[HSE06] mercury zinc sulfide HgZn3S4 [R3m], neutral V_{S} (site 4 of 8), 48-atom supercell: calculated largest energy gap near the Fermi level = 1.382 eV, calculated energy of the lowest unoccupied state relative to the highest occupied state = 1.382 eV
[HSE06] yttrium antimonide YSb7 [Pm], dopants far apart (remark: doubtful: it includes the strain energy of another functional's geometry): E(pair) − E(isolated defects) = -0.323 eV
[r2SCAN] AuCu3-type YPd3, (111)-oriented surface, 4.7-Å-thick slab: surface energy = 1.4 J m-2
[LDA] MnGeS4 [C2/m], 2D slab, layer count 1: calculated bandgap = 0.0 eV
[PBEsol] RhNi4Cu15 [P4/mmm], Fe substituting for Ni (site 2 of 2), 25% Fe: electronic density of states near the Fermi level (within about 0.4 eV) = 0.798 states/eV per atom, spin polarization around the Fermi energy = -19.15 %, total magnetization of the cell = 2.84 μ_B, largest atomic spin magnetic moment = 2.716 μ_B
[TM] Ge3Si8C [Cm], neutral V_{Ge} (next to 1 C), 36-atom supercell: electronic density of states near the Fermi level (within about 0.4 eV) = 0.170 states/eV per atom
[HSE12s] Ba4SrCa2 [R-3m], Ta substituting for Ca, 12.5% Ta: electronic density of states near the Fermi level (within about 0.4 eV) = 1.239 states/eV per atom
[HSE06] sodium manganese pyrophosphate [P-1], Ag_{Na} (5-fold site), 1 of 8 replaced: calculated largest energy gap near the Fermi level = 4.573 eV, calculated energy of the lowest unoccupied state relative to the highest occupied state = 4.573 eV, total magnetization of the cell = 20 μ_B, largest atomic spin magnetic moment = 4.474 μ_B
[PBEsol] Ca-Mg-Y compound Ca3Mg4Y2, (0001) slab, about 10 Å thick, orientation given in the ordered crystal's axes, with barium in place of the outermost calcium: vacuum work function = 1.9 eV
[r²SCAN+D3(BJ)] TiPt3S3Te3Se2 [Cm]: density = 7.903 g/cm^3, mean nearest-neighbour (NN) spacing = 2.481 Å, unit cell dimension a = 23.32 Å, unit cell dimension b = 3.705 Å, unit-cell edge length c = 6.274 Å, angle between the a and c axes of the conventional cell = 100.2 °
[LDA] Ti2VSi2Ge [Cmmm], (100)-oriented surface, 10.6-Å-thick slab: electronic density of states near the Fermi level (within about 0.2 eV) = 0.692 states/eV per atom
[PBEsol] calcium aluminum chromium fluoride Ca2AlCrF10 [P-1] (remark: doubtful): average electron effective mass = 6.58 m_0
[r2SCAN] Ir-Ni compound IrNi4, (100) slab, approximately 8 Å thick, {310} in cubic notation, with iron replacing the outermost nickel: electronic density of states near the Fermi level (within about 0.2 eV) = 0.815 states/eV per atom, spin polarization around the Fermi energy = -51.30 %, largest atomic spin magnetic moment = 3.360 μ_B
[r2SCAN] MgCuP [P4/nmm], (001) surface, 6.1 Å film: calculated minimum direct band gap = 0.562 eV
[AM05] tetragonal barium titanate [P4mm], Sc_{Ba}, 1 of 8 replaced (remark: doubtful: it includes the strain energy of another functional's geometry): substitution energy = 0.5 eV
[HSE03] barium strontium rhenium oxide Ba2SrReO6 [C2/m], (010)-oriented surface, 6.0-Å-thick slab (remark: doubtful: it includes the strain energy of another functional's geometry): surface energy = 0.7 J m-2